Calculated properties

Within r²SCAN, Cu3SrSbO5 in P-1 is found to have a calculated smallest direct band-gap energy Eg,dir of 0.83 eV.
LiMgSO4F in Imma was studied in r²SCAN+U, where its calculated smallest direct band-gap energy Eg,dir equals 7.01 eV.
wolframite-type MnMoO4 in P2/c was studied in HSE06, where its calculated smallest direct band-gap energy Eg,dir equals 2.36 eV.
GaMn2AgTe4 in C2 was studied in HSE06, where its calculated smallest direct band-gap energy Eg,dir equals 1.44 eV and its calculated band gap in the presence of spin-orbit coupling equals 1.29 eV.
Within r²SCAN+rVV10, HBO2 in Pna2_1 is found to have a calculated smallest direct band-gap energy Eg,dir of 7.63 eV.
InAl3As4 in P-43m was studied in HSE06, where its calculated smallest direct band-gap energy Eg,dir equals 2.18 eV.
W5Al12O33 in R-3 was studied in HSE06, where its calculated smallest direct band-gap energy Eg,dir equals 4.26 eV and its calculated band gap in the presence of spin-orbit coupling equals 3.75 eV.
Within r²SCAN, HTB-FeF3 is found to have a calculated smallest direct band-gap energy Eg,dir of 2.55 eV.
Within HSE06, WVNaI6 in P4_2/m is found to have a calculated smallest direct band-gap energy Eg,dir of 2.55 eV, a density of 5.12 g/cc and a formation energy with respect to competing phases of 133 meV atom⁻¹.
Within HSEsol, Re2CsN5 in P321 is found to have a calculated smallest direct band-gap energy Eg,dir of 1.59 eV, a density of 6.27 g/cc and a formation energy with respect to competing phases of 310 meV atom⁻¹.
Within r²SCAN+U, MoFeLaBaO6 in Amm2 is found to have a calculated smallest direct band-gap energy Eg,dir of 0.72 eV.
Within HSE06, CaCl2F12 in P-3 is found to have a calculated smallest direct band-gap energy Eg,dir of 5.00 eV.
SiO in C2 was studied in r²SCAN, where its calculated smallest direct band-gap energy Eg,dir equals 0.87 eV.
Within HSE06, MnAs2Te4 in R-3m is found to have a calculated smallest direct band-gap energy Eg,dir of 0.75 eV and a calculated band gap in the presence of spin-orbit coupling of 0.59 eV.
ZnIn2SnO6 in Ibca was studied in r²SCAN+rVV10, where its calculated smallest direct band-gap energy Eg,dir equals 1.49 eV.
SnN2O6 in P2_1 was studied in r²SCAN+rVV10, where its calculated smallest direct band-gap energy Eg,dir equals 1.86 eV.